First-principles data

When CuTaO3 in C2/m (at 300 K) is calculated with r2SCAN, the 3rd-order/2nd-order force ratio in percent for thermal displacements with classical statistics is 16, the 100 × τ_4ph⁻¹/τ_total⁻¹ for heat-carrying modes is 16 and the Wigner coherence term as a percentage of total κ_L is 10. When SiAsSe in Pnna, no. 52 is calculated with r2SCAN+rVV10 and r2SCAN, the centre wavenumber of the strongest Raman band is 207 1/cm, the area percentage of the strongest Raman peak is 46, the Raman scattering efficiency of the most intense mode is 5100 ×10⁻⁹ per cm per sr, the Raman scattering efficiency dS/dΩ summed over all modes is 11000 ×10⁻⁹ per cm per sr and the isotropic average of the electronic dielectric tensor is 7.55.